With DFT-PBEsol, we obtain for BeAgVO4 (space group I-4) a shear modulus (Hill average) of 29.24 GPa, a Young's modulus (Hill average) of 78.10 GPa, an elastic constant C11 of 126.1 GPa, an elastic constant C12 of 59.87 GPa and an elastic constant C13 of 60.02 GPa.